Computed values

| formula | system | theory | remark | ¹⁷O quadrupolar coupling constant C_Q [MHz] | quadrupolar asymmetry |
|---|---|---|---|---|---|
| melt-quenched amorphous InGaZnO4 (quench rate 3 K/ps) | O atom (bonded to 2 In, 1 Ga and 1 Zn; 3.86 Å from the defect) (the lower in coupling of 2 such) at interstitial H (charge +1; as a hydroxyl; nearest metals Ga at 2.3 Å, Ga at 2.4 Å, In at 2.6 Å, Ga at 3.0 Å and Ga at 3.0 Å) | r²SCAN | such values missed their lab check; a learned potential made the glass | -2.64 | 0.47 |